## hexagonal La2O3 (space group P-3m1), Si on La's site next to interstitial O, charge +2, spin 1/2, about Cs symmetry, nucleus: La with 7 O at 2.33 to 2.69 Å, 3.55 Å from the atom with the most spin
r2SCAN on HSE06 geometries results
remark: the isotropic part lacks core polarization
¹³⁹La isotropic hyperfine coupling constant: 27.5 MHz
¹³⁹La dipolar hyperfine term A_dip (A∥ = A_iso + 2A_dip): 12.1 MHz